| formula | symmetry | system | method | result |
|---|---|---|---|---|
| zinc-blende ZnS | F-43m | Na on Zn's site next to a vacancy of S, charge -1, atom: Na with 3 S at 2.63 Å and 3 Zn at 3.15 to 3.16 Å, part of the defect | r²SCAN | QTAIM atomic charge of Na in the ground state 0.82 e |
| Os | P6₃/mmc, hexagonal | Na diffusing by the vacancy mechanism, on Os's site, paired with a vacancy of Os | r²SCAN | Bader charge of Na in the lowest-energy configuration 0.74 e; local magnetic moment on Na in the most stable configuration 0 μ_B; defect-induced volume change upon relaxation, lowest-energy state -1.5 Å^3; closest Na-Os contact in the lowest-energy structure 2.66 Å |
| Ta5N6 | P63/mcm | Na migration by the interstitial mechanism | r²SCAN | Bader charge of Na in the lowest-energy configuration 0.82 e; local magnetic moment on Na in the most stable configuration 0 μ_B; defect-induced volume change upon relaxation, lowest-energy state 5.8 Å^3; closest Na-N contact in the lowest-energy structure 2.21 Å |
| Mo₃Si | Pm-3n, cubic | interstitial Na | r²SCAN | q_Bader(Na) 0.66 e; Na magnetic moment 0 μ_B; V_rel 20.1 Å^3; shortest Na-Mo interatomic distance 2.23 Å; shortest Na-Si interatomic distance 2.41 Å |